Computed values

| formula | symmetry | system | functional | remark | DOS within ~0.2 eV of EF [states/eV per atom] |
|---|---|---|---|---|---|
| Al1 Pt1 Rh1 Ru1 | F-43m, No. 216 | fixed RuPtNiAl cell | r2SCAN | doubtful: the average over energy may be far from the value at the Fermi level itself, and can even change the other way | 1.316 |
| Y2Hf3N4 | P-3m1 | - | HSE06 | - | 0.206 |